First-principles data

Calculations on a surface Rh atom (bonded to 9 Rh, and to Cl of the adsorbate; level with the adsorbate-free surface's top heavy atom; one of 6 alike) beside reacted WCl6 (split into Cl5W (on Rh) and Cl (on Rh)) on bare Rh(111) (coverage 1.01 per nm²) with r2SCAN+rVV10 (remark: other products may be lower) yield a length of the shortest rhodium–rhodium bond of 2.63 Å, a maximum Rh–Rh bond length of 2.73 Å and a d(Rh–Cl_ads) of 2.43 Å.